Calculated properties

Al1 Bi4 In4 P1 [#44] | PBEsol | volume 33.6 A^3/atom
Al$_{5}$Co$_{4}$Mo [P4/mmm], -1% isotropic strain within the (100) plane | r²SCAN | volume 11.9 A^3/atom